Computed values

At the LDA level, MgZnO2 (No. 156) ((0001) biaxial strain, ε = -1.5%) shows an energy relative to the unstrained cell of 3.487 meV/atom and a mean in-plane stress, positive in tension of -3.337 GPa.